Calculations on Co₃Fe₃Hf₄Mn₂ in P1̄ with MACE-MPA-0 (machine-learned potential) yield a shear modulus (Hill average) of 66.26 GPa, a Young's modulus (Hill average) of 174.9 GPa, a highest zone-centre vibration of the computed cell of 296.7 cm⁻¹, an energy of mixing from Hf2MnCo3 and Hf2MnFe3 in the R-3m structure of 6.510 meV/atom, a Poisson's ratio (Hill average) of 0.320 and a longitudinal speed of sound in a polycrystal of 4.664 km/s.

With PET-OMat-S (machine-learned potential), we obtain for Cu₂Se₄Si in I4̄2m a shear modulus (Hill average) of 11.21 GPa, a Young's modulus (Hill average) of 30.49 GPa, an elastic constant C11 of 40.78 GPa, an elastic constant C12 of 30.40 GPa, an elastic constant C13 of 33.69 GPa and an elastic constant C33 of 55.71 GPa.